crystal & space group & theory & result \\
\hline
C7H5IO & P212121 & r²SCAN+rVV10 & I 5p orbital occupancy per atom 4.9; I 5p-band center vs. VBM (occupied states) -1.54 eV \\
Hf$_3$Zn$_3$Al & Imm2 & r2SCAN & Hf 5d orbital occupancy per atom 3.4; E$_F$-referenced center of mass of the occupied Hf 5d partial DOS -1.80 eV; Zn 3d orbital occupancy per atom 9.9; E$_F$-referenced center of mass of the occupied Zn 3d partial DOS -7.37 eV; Al 3p orbital occupancy per atom 2.8; E$_F$-referenced center of mass of the occupied Al 3p partial DOS -3.03 eV \\